Calculated properties

crystal	space group	system	functional	remark	result
Zr6FeSb2	P31m	Ta substituting for Zr (14-fold site), 1 in 18	r2SCAN	-	density of states within about 0.4 eV of the Fermi level 0.870 states/eV per atom
HfPdSi	P21/m	-	HSE06	-	density of states within about 0.4 eV of the Fermi level 0.202 states/eV per atom
ilmenite-type magnesium titanate	-	Sr replacing Mg, sublattice concentration 1/14	SevenNet-0+D3(BJ) (machine-learned potential)	-	substitution energy 0.5 eV
ScBiSb₂Se₆	-	neutral Se monovacancy (site 6 of 6) in a sheet, 20 atoms per supercell	LDA	doubtful	electron affinity 4.4 eV
Pd₄Cu₃As	I4/mmm, tetragonal	neutral antisite Pd on the As sublattice, vs. pure elements, 32 atoms/cell	r2SCAN	-	defect formation energy 0.2 eV
Pd5GaP	P4/mmm	Al substituting for Ga, 1 in 4	r2SCAN+D3(BJ)+SOC	-	density of states within about 0.4 eV of the Fermi level 0.176 states/eV per atom
NaLiSeO₄(100) surface	I4̄, tetragonal	5.3 Å thick layer	HSE06	-	surface energy 0.2 J/m²
Sr₅SSe₄(100) surface	I4/mmm, tetragonal	4.4 Å thick layer	HISS	-	calculated smallest direct gap 3.497 eV